DFT results

TiMoHf2 [Fm-3m]
functional: DFT-PBE
volume: 19.2 Å³/atom

Zn3SSe2 [P3m1], +1% uniaxial strain along [1-100], other dimensions held
functional: GW (G0W0@PBE)
computed bandgap: 2.32 eV